Computed values

We ran MACE-MPA-0 (machine-learned potential) on Ba₅P₂OSe in P4/mmm and found that its E_form is -1.50 eV per atom.

When Ti₂FeCoSb₂ in R3m is calculated with LDA (remark: doubtful: it includes the strain energy of another functional's geometry), the E_form is -0.59 eV per atom.